When Cl-for-Al substitution at the Σ5 (310)[001] symmetric tilt grain boundary in RuAl of CsCl type (replacing aluminum 2.5 Å from the grain-boundary plane, one solute atom for every 0.84 nm²) is calculated with DFT (r2SCAN) (remark: not checked against measurements), the segregation energy relative to a substitutional site in bulk RuAl (negative = favorable segregation) is -0.70 eV.